DFT results

formula, space group, case, functional, remark, result
Cu6TaNbSe8, F-43m, "As substituting for Se (next to 3 Cu and 1 Nb), 12.5% As", r²SCAN, -, length of lattice vector a 11.32 Å; average bond length at the dopant site (4 nearest neighbors) 2.433 Å; change in average atomic volume -0.174 %
W3Ni2N, P4132, "P substituting for N, 1 in 4", HSE06, -, substitution energy 3.4 eV
Cs2IrPdO6, P-3m1, -, rSCAN, not the ground state, highest spin magnetic moment among all atomic sites 1.470 μ_B
tetragonal InBN2, I-42d, "(110) slab, 4.8-Å-thick slab", HSEsol, -, calculated E_g^dir 1.688 eV